Simulation summary

gadolinium hydride GdH3 [No. 194], (0001) slab, outermost layer H, subsurface GdH
functional: r2SCAN meta-GGA
H surface-atom displacement along the outward normal, referenced to the slab center: 0.02 angstrom

calcium phosphide CaP4 [No. 14], (100) slab, outermost layer half a plane of Ca, subsurface P
functional: r2SCAN meta-GGA
Ca surface-atom displacement along the outward normal, referenced to the slab center: -1.20 angstrom

LiB6C(010) surface [No. 38], outermost layer Li, subsurface 2 B
functional: r2SCAN meta-GGA
Li surface-atom displacement along the outward normal, referenced to the slab center: 0.16 angstrom

silver copper fluoride Ag4CuF5 [No. 87], (100) slab, outermost layer F, subsurface Ag
functional: r2SCAN meta-GGA
F surface-atom displacement along the outward normal, referenced to the slab center: -0.15 angstrom

Cu3Au-type Ni3Sn(110) surface, outermost layer half a plane of NiSn, subsurface 2 Ni
functional: r2SCAN meta-GGA
Sn surface-atom displacement along the outward normal, referenced to the slab center: 0.03 angstrom
Ni surface-atom displacement along the outward normal, referenced to the slab center: -0.21 angstrom

Ti-V-Ru compound Ti2V2Ru [No. 139], (101) slab, outermost layer Ti, subsurface V
functional: r2SCAN meta-GGA
Ti surface-atom displacement along the outward normal, referenced to the slab center: -0.18 angstrom

rubidium calcium bromide RbCaBr3 [No. 62], (001) slab, outermost layer 2 Br, subsurface Br
functional: r²SCAN+rVV10
Br surface-atom displacement along the outward normal, referenced to the slab center: -0.03 angstrom

rock-salt CsH(111) surface, outermost layer half a plane of H, subsurface Cs
functional: r²SCAN+rVV10
H surface-atom displacement along the outward normal, referenced to the slab center: -0.65 angstrom

Bi2OSe2(100) surface [No. 129], outermost layer Bi2OSe2, subsurface Bi2OSe2
functional: r²SCAN+rVV10
O surface-atom displacement along the outward normal, referenced to the slab center: -0.34 angstrom

silver indium gallium telluride Ag2InGaTe4 [No. 121], (102) slab, outermost layer Ag2InGaTe4, subsurface Ag2InGaTe4
functional: r²SCAN+rVV10
Ag surface-atom displacement along the outward normal, referenced to the slab center: -0.66 angstrom
Ga surface-atom displacement along the outward normal, referenced to the slab center: -0.67 angstrom
In surface-atom displacement along the outward normal, referenced to the slab center: -0.72 angstrom

KSi2P3(001) surface [No. 15], outermost layer P, subsurface K
functional: r2SCAN meta-GGA
P surface-atom displacement along the outward normal, referenced to the slab center: 0.05 angstrom

plutonium cobalt silicide PuCo2Si2 [No. 139], (101) slab, outermost layer half a plane of Pu, subsurface Co
functional: r2SCAN meta-GGA
Pu surface-atom displacement along the outward normal, referenced to the slab center: -0.10 angstrom